| Compound | Symmetry | Functional | Result |
|---|---|---|---|
| Ta3W2Mo | Cmmm | r2SCAN meta-GGA | CIE 1976 lightness 75; color coordinate a* 4; CIELAB b* 0.00; C* (CIELAB color) 4 |
| Ag2RuO4 | Pnma | r2SCAN meta-GGA | mean atoms-in-molecules (AIM) basin volume for Ag 16.6 Å3; mean atoms-in-molecules (AIM) basin volume for Ru 10.6 Å3; mean atoms-in-molecules (AIM) basin volume for O 11.7 Å3 |
| MoIr2 | Cmcm | r2SCAN meta-GGA | imaginary part of the interband dielectric function at 3 eV 33; imaginary part of the interband dielectric function at 5 eV 14 |
| Ce3Ni2Ga2 | Pbcm | r2SCAN meta-GGA | g(E_F) 1.30 per eV per atom |
| CdGa2Cl8 | C2/m | r2SCAN+rVV10 | per-atom electron population of the occupied Cd(4d) states 10; barycentre of the filled part of the Cd 4d band referenced to the valence band edge E_v -6.70 eV; per-atom electron population of the occupied Ga(4s) states 0.9; barycentre of the filled part of the Ga 4s band referenced to the valence band edge E_v -7.66 eV; per-atom electron population of the occupied Ga(4p) states 1.5; per-atom electron population of the occupied Cl(3p) states 5.4 |
| C14H17F2NO4 | P-1 | r2SCAN+rVV10 shifted to the HSE06 gap | energy at which direct absorption first reaches 1 per micrometre 5.27 eV; calculated absorption onset relative to the band gap 0.02 eV; energy at which direct absorption first reaches 10 per micrometre 5.75 eV; direct absorption coefficient at 589 nm 0.00 per μm; photovoltaic efficiency limit of a 0.5 μm film from direct optical transitions 0.0 % |
| Sr4Hf3IrO12 | P-1 | r2SCAN meta-GGA | Ir atomic magnetic moment μ(Ir) 0.47 Bohr magnetons |
| Mg14MnFeO16 | P4/mmm | r2SCAN+U | in-plane (ab) hole effective mass 7.9 m0; hole mass parallel to the c-axis 1.4 m0 |
| Pt6CuZn10 | P-31m | r2SCAN meta-GGA | real part of the dielectric function at 633 nm -14; Im(ε) at 633 nm 9.8 |
| Ba3PdGa3 | Cmcm | r2SCAN meta-GGA | ω_p 2.32 eV; rms band velocity at the Fermi level 3.11 ×10⁵ m/s; resistivity–mean free path product (ρλ) 31.1 ×10⁻¹⁶ Ω m²; plasma frequency along the direction where it is lowest 1.91 eV; largest intraband plasma frequency 2.85 eV; product of bulk resistivity and mean free path (ρ_0λ) along the optimal axis 24.3 ×10⁻¹⁶ Ω m² |
| TiRh4Ir | Cmmm | r2SCAN meta-GGA | calculated band gap 0.00 eV |
| TmRhGe | Pnma | r2SCAN meta-GGA | CIE 1976 lightness 73; color coordinate a* -4; CIELAB b* 2; C* (CIELAB color) 5 |
| Ca2PbSnTe4 | P4/mmm | r2SCAN+rVV10 | V_zz(Ca) 0.049 ×10²¹ V/m²; asymmetry parameter η of the Ca EFG tensor 0.00; magnitude of the Ca quadrupole coupling constant 0.048 MHz; highest nuclear quadrupole resonance frequency of calcium 0.010 MHz; V_zz(Pb) 2.38 ×10²¹ V/m²; asymmetry parameter η of the Pb EFG tensor 0.00 |
| SnP4O12 | C2/c | r2SCAN meta-GGA | mean atoms-in-molecules (AIM) basin volume for Sn 9.3 Å3; mean atoms-in-molecules (AIM) basin volume for P 2.9 Å3; mean atoms-in-molecules (AIM) basin volume for O 16.2 Å3 |
| Y2CoInC | P4/mmm | r2SCAN meta-GGA | compression modulus 95 GPa |
| double perovskite La2CoPtO6 | - | r2SCAN+U | C44 70.5 GPa; C55 53.6 GPa; C66 61.2 GPa; C15 8.5 GPa; C25 4.1 GPa; C35 -9.2 GPa |